r2SCAN predicts that copper substituting for nickel at the Σ5 (310)[001] symmetric tilt grain boundary in fluorite NiSi2 (Ni substitutional site, 2.7 Å off the boundary plane, 1 solute/0.92 nm²) (remark: not checked against measurements) has an energy change on moving the solute from a substitutional site in bulk NiSi2 to the segregation site of -0.14 eV.